First-principles data

compound  symmetry  system  method  result
orthorhombic AlB3N4  #25  -  PBE+D3(BJ)  longest center-to-vertex distance in the B coordination polyhedron 1.579 Å
orthorhombic FeB  #62  uniaxial strain ∥ [010]: -2.4%  DFT (PBEsol)  longest center-to-vertex distance in the B coordination polyhedron 1.772 Å; mean transverse strain ε_trans 0.958 %
MoCo2B4  Immm  -1.5% biaxial strain in the (010) plane  DFT (PBEsol)  longest center-to-vertex distance in the B coordination polyhedron 2.044 Å; ε_⊥ (normal to the (010) plane) 1.111 %
Ni4B3  C2/c  +3% biaxial strain in the (100) plane  DFT (PBE)  longest center-to-vertex distance in the B coordination polyhedron 2.146 Å; ε_⊥ (normal to the (100) plane) -2.075 %